Calculated properties

ordered AgGa₀.₅Al₀.₅O₂ (space group I4̄, No. 82) was studied in PBEsol, where its V/N equals 13.0 Å3/atom.